r²SCAN with semicore states gives an O atom (bonded to 2 In and 2 Ga at 1.91 to 2.52 Å) in indium gallium oxide (amorphous, 2 In per 1 Ga) (defect-free, quenched sample 4) (remark: such values missed their lab check; a learned potential made the glass) a quadrupole coupling C_Q of ¹⁷O of 4.07 MHz.
r²SCAN gives an O atom (bonded to 2 In and 1 Ga; 3.26 Å from the defect) at interstitial H (charge +1; as a hydroxyl; nearest metals Ga at 2.4 Å, Ga at 2.4 Å, Ga at 2.8 Å, Zn at 3.0 Å and Ga at 3.1 Å) in amorphous indium gallium zinc oxide with an atomic ratio of In:Ga:Zn = 1:4:1 (remark: such values missed their lab check; a learned potential made the glass) a quadrupole coupling C_Q of ¹⁷O of 6.55 MHz and a field-gradient asymmetry η of 0.57.
LAK on r²SCAN geometries predicts that an O atom (bonded to 1 In and 3 Zn; 3.68 Å from the defect) at interstitial H (charge +1; as a hydroxyl; nearest metals Zn at 2.2 Å, Zn at 2.3 Å, Zn at 2.5 Å, Zn at 2.7 Å and Zn at 2.7 Å) in indium zinc oxide (amorphous, 1 In per 3 Zn) (remark: such values missed their lab check; a learned potential made the glass) has a quadrupole coupling C_Q of ¹⁷O of 3.01 MHz.
r²SCAN with semicore states gives an O atom (bonded to 4 In at 2.07 to 2.36 Å) in indium gallium oxide (amorphous, 3 In per 1 Ga) (defect-free, quenched sample 8) (remark: such values missed their lab check; a learned potential made the glass) a quadrupole coupling C_Q of ¹⁷O of -1.54 MHz.
r²SCAN predicts that an O atom (bonded to 2 Ga and 1 Zn; 3.16 Å from the defect) at interstitial H (charge -1; as H on metal; nearest metals Ga at 1.7 Å, Zn at 1.7 Å, Ga at 3.0 Å, Ga at 3.1 Å and Ga at 3.2 Å) in gallium zinc oxide (amorphous, 5 Ga per 1 Zn) (remark: such values missed their lab check; a learned potential made the glass; usually not the lowest form at this charge; includes a lasting rearrangement of the glass) has a quadrupole coupling C_Q of ¹⁷O of 6.29 MHz and a field-gradient asymmetry η of 0.17.
LAK on r²SCAN geometries predicts that an O atom (bonded to 2 Ga and 1 Zn at 1.83 to 1.94 Å) (the higher in coupling of 2 such) in gallium zinc oxide (amorphous, 2 Ga per 1 Zn) (defect-free, quenched sample 3) (remark: such values missed their lab check; a learned potential made the glass) has a quadrupole coupling C_Q of ¹⁷O of 5.68 MHz.
r²SCAN predicts that an O atom (bonded to 1 In, 1 Ga and 2 Zn; 3.81 Å from the defect) at an O vacancy (charge 0; the missing O was bonded to 1 In and 2 Ga; nearest metals In at 1.3 Å, Ga at 1.8 Å, Ga at 2.4 Å, In at 3.3 Å and Zn at 3.5 Å) in amorphous indium gallium zinc oxide with an atomic ratio of In:Ga:Zn = 2:3:1 (remark: such values missed their lab check; a learned potential made the glass; the sign means little, as η is near 1) has a quadrupole coupling C_Q of ¹⁷O of -2.51 MHz and a field-gradient asymmetry η of 0.96.
HSE06 on r²SCAN geometries predicts that an O atom (bonded to 2 In and 1 Ga; 1.64 Å from the defect) at an O vacancy holding two H (charge +2; as one H on metal and a hydroxyl; the missing O was bonded to 1 In and 2 Ga; nearest metals Ga at 1.9 Å, In at 2.2 Å, Ga at 2.5 Å, Ga at 2.8 Å and Ga at 3.6 Å) in amorphous In-Ga oxide (In:Ga = 1:2) (remark: such values missed their lab check; a learned potential made the glass) has a quadrupole coupling C_Q of ¹⁷O of -3.50 MHz.